bare Cu(111) vs. methylated a-SiO₂ as a SiOCH model (2.8 nm⁻² Si-CH₃, 1.4 nm⁻² OH), initial uptake of Si2Cl6 after the inhibitor butanethiol (100 Pa; a full layer wherever it stays), precursor at 10 Pa; transition-state theory on r2SCAN+rVV10 (no better than guessing on published processes) (remark: this method missed its lab check on sticking probabilities; first steps on ideal surfaces, not a film's selectivity; one patch of a glass that a learned potential made; the slab may have a lower form; this approach missed its lab check on selectivity); log10 of the uptake selectivity for Cu(111) over SiOCH (ratio of rates) at 250 °C -17.3